Simulation summary

Calculations on trigonal Co₂NiSi₃(101̄0) surface (#164) (13.5 Å thick film) with r2SCAN+rVV10 yield an electronic DOS in a window of about ±0.2 eV centered on the Fermi energy of 0.547 states/eV per atom.

Calculations on orthorhombic GeNi₅(110) surface (#67) (4.0 Å thick film) with r²SCAN yield an electronic DOS in a window of about ±0.2 eV centered on the Fermi energy of 1.119 states/eV per atom, a spin polarisation of the electronic states near the Fermi level of -58.85 % and a maximum site-projected spin moment of 0.829 Bohr magnetons.

Calculations on monoclinic IrTi₄Zr(100) surface (#12) (4.0 Å thick film) with BEEF-vdW yield an electronic DOS in a window of about ±0.2 eV centered on the Fermi energy of 1.545 states/eV per atom.

With vdW-DF3-opt2, we obtain for monoclinic MoNb₈V₂(110) surface (#12) (8.7 Å thick film) an electronic DOS in a window of about ±0.2 eV centered on the Fermi energy of 1.259 states/eV per atom.

With PBEsol, we obtain for rhombohedral AuMg₄Pd₂Rh (#166) an electronic DOS in a window of about ±0.2 eV centered on the Fermi energy of 0.417 states/eV per atom.

Calculations on ScTa2Ru (Immm) with r2SCAN+SOC yield an electronic DOS in a window of about ±0.2 eV centered on the Fermi energy of 0.730 states/eV per atom and a mean Fermi speed of 3.762 10⁵ m/s.

With HSE06, we obtain for the (110) surface of Zr3CAs (Cmcm) (10.0 Å film) an electronic DOS in a window of about ±0.2 eV centered on the Fermi energy of 0.503 states/eV per atom.

With vdW-DF-C09, we obtain for orthorhombic CrIr₃ (#59) an electronic DOS in a window of about ±0.2 eV centered on the Fermi energy of 0.896 states/eV per atom.

Calculations on hexagonal V₂W(101̄0) surface (#194) (12.7 Å thick film) with LDA yield an electronic DOS in a window of about ±0.2 eV centered on the Fermi energy of 0.938 states/eV per atom.

With r²SCAN, we obtain for monoclinic CdSnTe₄Zn₂ (#12) an electronic DOS in a window of about ±0.2 eV centered on the Fermi energy of 0.143 states/eV per atom.

Calculations on monoclinic N₅Zr₆(110) surface (#12) (4.6 Å thick film) with HISS yield an electronic DOS in a window of about ±0.2 eV centered on the Fermi energy of 0.482 states/eV per atom.

With TM, we obtain for triclinic Ag₁₃In₂(110) surface (#2) (7.8 Å thick film) (remark: doubtful) an electronic DOS in a window of about ±0.2 eV centered on the Fermi energy of 0.396 states/eV per atom.

Calculations on the (10-10) surface of WCo (R-3m) (3.9 Å film) with PBEsol yield an electronic DOS in a window of about ±0.2 eV centered on the Fermi energy of 1.179 states/eV per atom, a spin polarisation of the electronic states near the Fermi level of -13.91 % and a maximum site-projected spin moment of 0.937 Bohr magnetons.

Calculations on tetragonal FeMo₂Ta₃ (#123) with HSE06 yield an electronic DOS in a window of about ±0.2 eV centered on the Fermi energy of 0.511 states/eV per atom, a spin polarisation of the electronic states near the Fermi level of 16.79 % and a maximum site-projected spin moment of 2.345 Bohr magnetons.

With HSE12s, we obtain for the (110) surface of Co2PdAl3 (P4/mmm) (4.0 Å film) an electronic DOS in a window of about ±0.2 eV centered on the Fermi energy of 0.208 states/eV per atom, a spin polarisation of the electronic states near the Fermi level of 28.37 % and a maximum site-projected spin moment of 1.904 Bohr magnetons.

With HISS, we obtain for monoclinic Ni₅Pd₂Pt₂(001) surface (#12) (11.0 Å thick film) (remark: doubtful: the run may have ended in a false, metastable or unconverged electronic or spin state) an electronic DOS in a window of about ±0.2 eV centered on the Fermi energy of 0.256 states/eV per atom, a spin polarisation of the electronic states near the Fermi level of -8.78 % and a maximum site-projected spin moment of 1.516 Bohr magnetons.

With PBEsol, we obtain for trigonal As₂LaMg₂(101̄1) surface (#164) (10.0 Å thick film) an electronic DOS in a window of about ±0.2 eV centered on the Fermi energy of 0.470 states/eV per atom.

Calculations on rhombohedral BaInRh₂(101̄0) surface (#166) (4.0 Å thick film) with HSE06 yield an electronic DOS in a window of about ±0.2 eV centered on the Fermi energy of 0.343 states/eV per atom.

Calculations on monoclinic AuIrTi(100) surface (#12) (13.1 Å thick film) with HSE06 yield an electronic DOS in a window of about ±0.2 eV centered on the Fermi energy of 0.526 states/eV per atom.

Calculations on Li2BaCd2Ge2 (R-3m) with PBEsol yield an electronic DOS in a window of about ±0.2 eV centered on the Fermi energy of 0.263 states/eV per atom.

Calculations on monoclinic AuPt₄Sn(001) surface (#11) (20.8 Å thick film) with rMS-RPBEl yield an electronic DOS in a window of about ±0.2 eV centered on the Fermi energy of 0.716 states/eV per atom.

Calculations on trigonal AuIn₂Pd (#164) with OFR2 yield an electronic DOS in a window of about ±0.2 eV centered on the Fermi energy of 0.420 states/eV per atom and a mean Fermi speed of 9.108 10⁵ m/s.

With r²SCAN, we obtain for a slab cut parallel to the (100) plane of LaMg₂Zn₂ (ca. 9 Å thick, in the ordered crystal's own setting, outermost La sites occupied by Ce) (remark: doubtful: the cell isn't fully relaxed) an electronic DOS in a window of about ±0.2 eV centered on the Fermi energy of 0.811 states/eV per atom, a spin polarisation of the electronic states near the Fermi level of 27.54 % and a maximum site-projected spin moment of 1.198 Bohr magnetons.

Calculations on the (100) surface of FeCo2Pt (I-4m2) (5.4 Å film) with r²SCAN yield an electronic DOS in a window of about ±0.2 eV centered on the Fermi energy of 0.666 states/eV per atom, a spin polarisation of the electronic states near the Fermi level of -57.42 % and a maximum site-projected spin moment of 3.318 Bohr magnetons.